Calculated properties

Within r2SCAN, thallium molybdate (C2) is found to have an elastic stiffness constant C44 of 10.9 GPa, an elastic stiffness constant C55 of 10.5 GPa, an elastic stiffness constant C66 of 8.7 GPa, an elastic stiffness constant C15 of -1.3 GPa, an elastic stiffness constant C25 of -1.0 GPa and an elastic stiffness constant C35 of -3.4 GPa.

Within r2SCAN+rVV10 and r2SCAN, Tl3PbBr5 (P212121) is found to have an elastic stiffness constant C11 of 34.5 GPa, an elastic stiffness constant C12 of 20.1 GPa, an elastic stiffness constant C13 of 18.3 GPa, an elastic stiffness constant C22 of 35.0 GPa, an elastic stiffness constant C23 of 19.1 GPa and an elastic stiffness constant C33 of 35.7 GPa.

BeGeAsP (Cc) was studied in r2SCAN, where its elastic stiffness constant C11 equals 178 GPa, its elastic stiffness constant C12 equals 21.8 GPa, its elastic stiffness constant C13 equals 51.1 GPa, its elastic stiffness constant C22 equals 178 GPa, its elastic stiffness constant C23 equals 51.2 GPa and its elastic stiffness constant C33 equals 151 GPa.

Within r2SCAN, sodium metasilicate (Cmc2₁) is found to have an elastic stiffness constant C44 of 57.7 GPa, an elastic stiffness constant C55 of 39.7 GPa and an elastic stiffness constant C66 of 20.3 GPa.

Within r2SCAN, ordered Ge₀.₂₅Si₀.₇₅ (P4̄m2) is found to have an elastic stiffness constant C11 of 187 GPa, an elastic stiffness constant C12 of 28.7 GPa, an elastic stiffness constant C13 of 57.0 GPa, an elastic stiffness constant C33 of 158 GPa, an elastic stiffness constant C44 of 79.0 GPa and an elastic stiffness constant C66 of 50.8 GPa.

Within r2SCAN+U and HSE06, Ba2MnSi2O7 (P-421m) is found to have an elastic stiffness constant C11 of 139 GPa, an elastic stiffness constant C12 of 74.8 GPa, an elastic stiffness constant C13 of 61.2 GPa, an elastic stiffness constant C33 of 125 GPa, an elastic stiffness constant C44 of 39.9 GPa and an elastic stiffness constant C66 of 42.8 GPa.

YBO₂Te (Cmc2₁) was studied in r2SCAN, where its elastic stiffness constant C44 equals 36.5 GPa, its elastic stiffness constant C55 equals 15.2 GPa and its elastic stiffness constant C66 equals 1.6 GPa.

stannite Cu₂BeSnS₄ was studied in r2SCAN, where its elastic stiffness constant C11 equals 114 GPa, its elastic stiffness constant C12 equals 70.2 GPa, its elastic stiffness constant C13 equals 65.5 GPa, its elastic stiffness constant C33 equals 114 GPa, its elastic stiffness constant C44 equals 49.4 GPa and its elastic stiffness constant C66 equals 53.1 GPa.

Se₂S (P2₁) was studied in r2SCAN+rVV10 and r2SCAN, where its elastic stiffness constant C11 equals 19.7 GPa, its elastic stiffness constant C12 equals 5.6 GPa, its elastic stiffness constant C13 equals 10.4 GPa, its elastic stiffness constant C22 equals 20.8 GPa, its elastic stiffness constant C23 equals 11.3 GPa and its elastic stiffness constant C33 equals 93.7 GPa.

chalcopyrite zinc silicon phosphide was studied in r2SCAN, where its elastic stiffness constant C11 equals 150 GPa, its elastic stiffness constant C12 equals 62.6 GPa, its elastic stiffness constant C13 equals 68.2 GPa, its elastic stiffness constant C33 equals 148 GPa, its elastic stiffness constant C44 equals 77.6 GPa and its elastic stiffness constant C66 equals 75.2 GPa.

BaSrMgSi₂O₇ (P2₁) was studied in r2SCAN, where its elastic stiffness constant C46 equals 0.5 GPa.

Within r2SCAN, weberite-type Dy₃TaO₇ (C222₁) is found to have an elastic stiffness constant C44 of 109 GPa, an elastic stiffness constant C55 of 99.4 GPa and an elastic stiffness constant C66 of 80.1 GPa.